Computed values

## HfO2 in the tetragonal P42/nmc phase with 6.25% cerium substitution on the cation sublattice, clamped to the polar phase's (111) plane at -2% biaxial strain, in its own lowest orientation, one quasi-random Hf30Ce2O64 cell
r2SCAN meta-GGA results
remark: the same calculation in r2SCAN+rVV10 missed its lab check; the tetragonal cell is distorted, and is tetragonal only on average
energy relative to the polar o-phase (Pca2_1) film: 19.7 meV per formula unit